We ran DD-PBE0 on HSE06 geometries on the H–N complex (H_i–N_O) in alpha-quartz GeO2 (P3121, No. 152) (charge +1, spin 1/2, about C1 symmetry, nucleus: Ge with 3 O at 1.71 to 1.73 Å and 1 N at 1.91 Å, 1.91 Å from the atom with the most spin, mean of 2 alike) (remark: the isotropic part lacks core polarization) and found that its a_iso(⁷³Ge) is 13.6 MHz and its b(⁷³Ge) (hyperfine tensor with A∥ = a + 2b) is 0.67 MHz. When interstitial Zn in diamond-cubic Ge (Fd-3m) (at the measured lattice, charge +1, spin 1/2, about Td symmetry, nucleus: Ge with 4 Ge at 2.45 to 2.51 Å and 1 Zn at 2.57 Å, 2.57 Å from the atom with the most spin, mean of 4 alike) is calculated with HSE06 (remark: probably depends on the cell's size; the isotropic part lacks core polarization), the a_iso(⁷³Ge) is -32.9 MHz and the b(⁷³Ge) (hyperfine tensor with A∥ = a + 2b) is 0.34 MHz.